Calculated properties

| Compound | System | Functional | Remark | Result |
|---|---|---|---|---|
| vacuum-separated HfO2 (111) slab containing 5 cation planes and constructed from the cubic structure (space group Fm-3m) | 2 H2O adsorbed on each surface per 44 Å² cell | r2SCAN+rVV10 | not checked against measurements; the film left that phase as it relaxed, and what it became depends on the search; sensitive to the arrangement of H | change from the bulk in the spacing between cation layers 1 and 2 (counted from the face with the higher vacuum level) 3.9 %; change from the bulk in the spacing between cation layers 2 and 3 (counted from the face with the higher vacuum level) 3.6 %; change from the bulk in the spacing between cation layers 3 and 4 (counted from the face with the higher vacuum level) 4.0 %; change from the bulk in the spacing between cation layers 4 and 5 (counted from the face with the higher vacuum level) 5.5 % |
| substrate-free Hf0.5Zr0.5O2 film 6 cation layers thick, cut parallel to the (101) plane of the tetragonal P42/nmc crystal | indexed with a = 3.6 Å, b = 3.6 Å, c = 5.2 Å, alternating Hf/Zr layers, coverage of 2 H2O per 45 Å² surface cell on each side | r2SCAN+rVV10 | not checked against measurements; sensitive to the arrangement of H | change from the bulk in the spacing between cation layers 1 and 2 (counted from the face with the higher vacuum level) 0.6 %; change from the bulk in the spacing between cation layers 2 and 3 (counted from the face with the higher vacuum level) 0.3 %; change from the bulk in the spacing between cation layers 3 and 4 (counted from the face with the higher vacuum level) 0.4 % |